## NaZn2Al4 (Cmmm)
r2SCAN results
net moment: 0.00 μB per atom

## SiS₂ (P4₂/nmc)
r²SCAN+rVV10 results
net moment: 0.00 μB per atom